Computed values

Formula  Space group  Functional  N(E) within ~0.2 eV of EF [states/eV per atom]
La2 O5 S1 Ti2  P4/mmm  PBE  0.376